First-principles data

Within HSE06 on r2SCAN geometries, an O atom (neighbours Ga at 1.80 Å (which has 3 O), Ga at 1.86 Å (5 O), Zn at 2.00 Å (4 O); 3.19 Å from the defect) at an O vacancy holding one H (charge 0; as H on metal; the missing O was bonded to 2 Ga and 1 Zn; nearest metals Ga at 1.7 Å, Ga at 1.8 Å, Zn at 2.0 Å, Zn at 3.8 Å and In at 3.8 Å) in a-InGaZnO4 (remark: a learned potential made the glass; it may ionize in a larger cell; this form is never the stable one in HSE06) is found to have a net s spin on the atom (in its PAW sphere) of 0.007 electrons and a net p spin on the atom (in its PAW sphere) of 0.070 electrons.